DFT results

VRu₂Ge (#123) was studied in r2SCAN, where its R(450 nm) equals 55 %, its R(550 nm) equals 59 %, its R(633 nm) equals 56 % and its R(650 nm) equals 56 %.

Within r2SCAN, Pd₂BaSi₄ (#139) is found to have a R(450 nm) of 46 %, a R(550 nm) of 61 %, a R(633 nm) of 66 % and a R(650 nm) of 66 %.